DFT results

Calculations on the (116) surface of Ni3Pt4Al in I4/mmm with r2SCAN yield a work function of 4.87 eV.

Calculations on the hexagonal Hf2Ta2Al3(10-10) surface in No. 191 with the study of adsorption in HSE06+D4 (starting from r2SCAN's structures) yield an adsorption energy of H by HSE06+D4 of -1.33 eV.

With r2SCAN, we obtain for the tetragonal Ni8Zn(100) surface in No. 139 a surface energy of 2.30 J/m².

Calculations on cubic Sr7LaTi8O24 in No. 221 (nonmagnetic calculation) with r2SCAN yield a volume of 12.0 Å³ per atom.